Calculated properties

crystal & symmetry & case & method & result \\
\hline
Fe11Si5 (iron silicide) & #221 & - & DFT-r2SCAN & heat of formation -0.2 eV/atom \\
beta-chromium orthophosphate & - & at 600 K & r2SCAN+U & lattice thermal conductivity 15 W/m-K; κ_L (isotopically pure) 15 W/m-K; lattice thermal conductivity κ_L for 100 nm grains 10 W/m-K; lattice thermal diffusivity (D_lat) 4.3 mm²/s; constant-volume heat capacity 3.44 MJ/(m³ K); anharmonic linewidth/frequency (heat-capacity-weighted, %) 1.6 \\